Computed values

* OH/CoAl(110) with mixed Al/Co termination: r2SCAN+rVV10//rev-vdW-DF2 (remark: the same calculation in rev-vdW-DF2 missed its lab check; the slab's lower magnetic state isn't used) formation energy ΔEf with respect to gaseous H2O and H2 -1.08 eV
* N(CH3)2/W(110) adsorption system: r2SCAN+rVV10//rev-vdW-DF2 (remark: the same calculation in rev-vdW-DF2 missed its lab check) E_form (ref. CH4(g), NH3(g), H2(g)) 0.57 eV